First-principles data

r2SCAN predicts that Ti$_2$TaMoGeSi (space group No. 6) (periodic 2/2 multilayer) has a density of 8.453 g/cm³, a mean distance to the nearest neighbour of 2.571 Å, a lattice constant a of 7.197 Å, a lattice constant b of 3.508 Å, a lattice constant c of 7.367 Å and a β of the conventional cell of 90.73 °.
HSE06 predicts that SnGeS$_4$ (space group No. 17) (periodic 2/2 multilayer) has a computed band gap of 3.4 eV.
MACE-MPA-0 (machine-learned potential) predicts that Sc2BiSb (space group P3m1) (4 + 4 superlattice) has an energy of formation of -0.8 eV/atom.
LDA gives LiSePS (space group Pm) a refractive index at 589 nm of 2.255, a refractive index at 193 nm of 2.399 and an extinction coefficient at 193 nm of 2.103.
r2SCAN predicts that the Ta-Ti-Co compound TaTiCo$_6$ (space group No. 107) (periodic 1/1 multilayer) (remark: doubtful: it includes the strain energy of another functional's geometry) has an energy of formation of -0.1 eV/atom.
PET-OMat-S (machine-learned potential) predicts that Sc3InSe3S3 (space group R3) (1 + 1 superlattice) has a bulk modulus of 69 GPa.
TM predicts that HfTiI5Br (space group Cm) (1 + 1 superlattice) (remark: doubtful: the k-mesh, or the interpolation on it, may be too coarse) has a net moment of 0.1 μB/atom.
PET-OMAD-S (machine-learned potential) gives HfTiV$_4$Mo$_2$N$_4$ (space group No. 25) (periodic 1/1 multilayer) a shear modulus (Hill average) of 79.54 GPa, a Young's modulus (Hill average) of 207.5 GPa, a Poisson's ratio (Hill average) of 0.304, a longitudinal speed of sound in a polycrystal of 5.909 km/s, a transverse speed of sound in a polycrystal of 3.136 km/s and an elastic Debye temperature of 460.9 K.
PBEsol predicts that TiVB$_2$ (titanium vanadium boride) (space group No. 38) (periodic 1/1 multilayer) has a volume of 10 Å³/atom.
MACE-MPA-0 (machine-learned potential) predicts that Sr$_2$CaIn$_2$Sb$_4$ (strontium calcium indium antimonide) (space group No. 12) has a bulk modulus of 26 GPa.
GLLB-SC gives Zn2SiGeP2Sb2 (space group P1) (1 + 1 superlattice) a hole mass (harmonic mean over directions) of 0.174 m_e.
WC gives the Ta-Nb-V-Cr compound TaNbV$_2$Cr$_2$ (space group No. 44) (periodic 1/1 multilayer) (remark: doubtful: it includes the strain energy of another functional's geometry) an energy of formation of -0.1 eV/atom.